Computed values

- α-eucryptite (AlLiSiO4) in R3, #146: PBE0 magnetic moment 0.00 Bohr magnetons per atom
- CsTlCu2Se2 in P4mm: DFT-r2SCAN magnetic moment 0.00 Bohr magnetons per atom
- CsHoZnTe3 in Cmcm: DFT-PBE (remark: 4f moments left out) magnetic moment 0.00 Bohr magnetons per atom
- BiKO3 in R-3, #148: DFT-PBE magnetic moment 0.00 Bohr magnetons per atom
- LiBi2O3(IO3) in R3: r2SCAN+rVV10 magnetic moment 0.00 Bohr magnetons per atom
- VTiRb2Br6 in P-3m1, #164: r2SCAN+U+rVV10 magnetic moment 0.00 Bohr magnetons per atom
- GaCl in Fm-3m, #225: r2SCAN+U+rVV10 magnetic moment 0.00 Bohr magnetons per atom
- γ-Ti3O5: r2SCAN+U magnetic moment 0.25 Bohr magnetons per atom
- corundum-type Ga2O3: r2SCAN+rVV10 magnetic moment 0.00 Bohr magnetons per atom
- AuBaTeF in P-6m2, #187: r2SCAN+rVV10 magnetic moment 0.00 Bohr magnetons per atom
- BiNaO3 in Pnna, #52: DFT-r2SCAN magnetic moment 0.00 Bohr magnetons per atom
- HfBaTe3 in P63/mmc, #194: HSEsol magnetic moment 0.00 Bohr magnetons per atom